Simulation summary

With rev-vdW-DF2, we obtain for CH₃N(CH)CH₂/Cu(111) (remark: this method missed its lab check) a formation energy (against CH4(g), NH3(g) and H2(g)) of 4.17 eV. With rev-vdW-DF2, we obtain for the band of the Si-O stretch of OH bonded to Si (mixed with the bend of OH bonded to Si; motion of the slab's own bonds; 5 modes per cell) at the reacting site before the step O-H* + Hf(OMe)4 → O-Hf(OMe)3* + MeOH on (101)-oriented alpha-cristobalite SiO₂ with 4.9 Q3 Si-OH surface sites per nm² (computational cell 1.6 nm² in area) (remark: such values missed their lab check in r2SCAN+rVV10) a harmonic wavenumber (intensity-weighted mean) of 892 cm-1. Calculations on the Si(GeH₃)₃-H + H₂O₂ reaction (aqueous Si-H oxidation, cluster model of SiGe) (1 M etchant, +3 explicit H2O, multi-step oxidation) with ωB97M-V/SMD//B3LYP-D4 (remark: this method missed its lab check) yield a Gibbs energy of the reactant complex relative to the separated reactants (25 °C) of 26.8 kJ/mol, a Gibbs energy of the intermediate relative to the separated reactants (adduct, 25 °C) of 106.2 kJ/mol, a Gibbs energy of the second transition state relative to the separated reactants (H-O forms, Si-H breaks and O-O breaks, 25 °C) of 146.3 kJ/mol and a Gibbs energy of the product complex relative to the separated reactants (25 °C) of -383.9 kJ/mol. With r2SCAN+rVV10, we obtain for the reaction CH3* → CH3(g) (desorption of a radical) at a surface Ga atom on otherwise clean (110)-oriented GaSb surface (with a bare neighbouring Sb atom, 1.58 nm² surface cell) a length of the Ga-C bond before it breaks of 1.98 Å. Calculations on a C atom (bonded to 2 H and 2 C; one of 2 alike) of intact adsorbed trimethyl(pyrrolidino)silane on a-Al₂O₃ (7.2 OH/nm²) (θ = 0.90 nm⁻²) with r2SCAN+rVV10 (remark: one small patch, and a learned potential made the glass; the surface is metastable, as it has a lower form; a bond of the surface opens) yield a bond length C-H of 1.09 Å, a bond length C-C of 1.53 Å and a height above the adsorbate-free surface's top heavy atom of 1.7 Å. With ωB97M-V//ωB97X-D3(BJ), we obtain for the reaction BClI(g) + e⁻ → BI(g) + Cl⁻(g) (remark: not checked against measurements) a thermochemical threshold energy at 0 K of 0.09 eV. Calculations on an F atom (in a molecule with no bond to the surface; bonded to Cl; F-Cl 1.70 Å) of intact adsorbed ClF3 on O-precovered Ru(0001) (0.25 ML, hcp sites, 2×2) (θ = 0.99 nm⁻²) with RPBE ΔSCF on r2SCAN+rVV10 geometries (remark: its lab check passed, but had no case like this; partly dissociated, with a bond stretched by over 18%; at best metastable, as a reacted form is lower; a charge-transfer final state, so the main line may lie higher) yield a core-level F 1s binding energy (from the Fermi level, calibrated to one measured line) of 683.07 eV. With HSE06, we obtain for an O vacancy with added H near the interface of orthorhombic Hf0.5Zr0.5O2(100) on amorphous SiO2 (0.3 Å deep in the o-phase Hf₀.₅Zr₀.₅O₂, relative to interface 1) (remark: one site in one model) a net spin moment (charge state +1) of 0.00 μB, a length of the H atom's shortest bond, to Hf (charge state +1) of 1.983 Å and an intrinsic atomic orbital (IAO) charge of the H atom (charge state +1) of -0.33 e.